Task: estimate the HSE06 ΔSCF on r²SCAN+rVV10 geometries result for a Hf atom (bonded to 3 N and 5 C, and to 2 O of the surface) of intact adsorbed HfCp(NMe2)3 on clean monoclinic HfO2(001) slab (0.95 nm⁻² coverage) (remark: not checked against measurements; the surface is metastable, as it has a lower form; partly dissociated, with a bond stretched by over 18%; a bond of the surface opens; less sure for a transition metal in a compound).
Answer: core-level Hf 4f7/2 binding-energy shift (relative to Hf bonded to 3 N and 5 C in gaseous HfCp(NMe2)3) 0.91 eV